Computed values

With r2SCAN, we obtain for C6H17GeN3S3 (space group P-1) a r2SCAN gap without the coupling of 3.24 eV. With r2SCAN, we obtain for K2CdI2F2 (space group I4/mmm) a r2SCAN gap without the coupling of 3.13 eV. Calculations on C11H17NO3 (space group P1) with r2SCAN yield a r2SCAN gap without the coupling of 4.72 eV. Calculations on Rb3TlV2O8 (space group P-3m1) with r2SCAN yield a r2SCAN gap without the coupling of 2.98 eV. Calculations on K2CdPH (space group P21/m) with r2SCAN yield a r2SCAN gap without the coupling of 1.67 eV. With r2SCAN, we obtain for BiCuO3 (space group Pnma) a r2SCAN gap without the coupling of 0.81 eV. With r2SCAN, we obtain for C5H9NO4 (space group Ibam) a r2SCAN gap without the coupling of 4.24 eV. With r2SCAN, we obtain for TlAcI (space group R-3m) a r2SCAN gap without the coupling of 0.52 eV.